When the reaction Ru(C2H5)(CO)2* → Ru(C2H5)(CO)* + CO* on Ru(0001) is calculated with harmonic transition-state theory on rev-vdW-DF2 (remark: this method missed its lab check on barriers), the log10 of the forward rate constant in s⁻¹ (200 °C) is 10.8, the log10 of the forward rate constant in s⁻¹ (300 °C) is 11.1, the log10 of the forward rate constant in s⁻¹ (400 °C) is 11.3 and the log10 of the backward rate constant in s⁻¹ (300 °C, per site at unit coverages) is 10.0.
When the 180° domain wall on (10-10) in wurtzite Ga0.667Y0.333N (the zigzag inversion boundary IDB*, one random arrangement of 216 sites) is calculated with r2SCAN+rVV10, the lattice constant a (of a single domain) is 3.401 Å and the lattice constant c (of a single domain) is 5.280 Å.
We ran r2SCAN-D4//ωB97X-D3(BJ) on the gas-phase dissociative electron attachment e⁻ + IrCp(NH3) → Ir(NH3) + Cp⁻ (remark: not checked against measurements) and found that its thermochemical threshold energy at 0 K is 1.93 eV.
We ran r2SCAN on r2SCAN+rVV10 geometries on a C atom (bonded to 3 H and N; one of 2 alike) of intact adsorbed SiH3(NMe2) on amorphous InGaZnO4 with 6.9 OH per nm² (coverage 0.86 per nm²) (remark: one small patch, and a learned potential made the glass; the surface is metastable, as it has a lower form; partly dissociated, with a bond stretched by over 18%) and found that its Bader charge of C (ground state) is 0.27 e, its Bader charge of C (with the core hole, counting its charge) is -0.78 e, its adsorbate's gain of Bader electrons with the core hole (which overstates the charge transfer) is 0.14 and its range of the initial-state C 1s shifts over the like atoms (highest less lowest) is 0.21 eV.